crystal & case & functional & remark & Zn substitution energy, wurtzite ZnO in, monoclinic ZrO2 out [eV per Zn] & change in vacuum-level offset upon doping (face nearer the dopants minus far face) [eV] \\
\hline
freestanding (-111)-oriented monoclinic ZrO2 (P21/c) thin film with a thickness of 6 cation layers & bare, doped with 1 Zn for Zr and 1 O vacancy per 44 Å² cell, dopants in the second cation layer & r2SCAN on r2SCAN+rVV10 geometries & not checked against measurements & 1.617 & -0.02 \\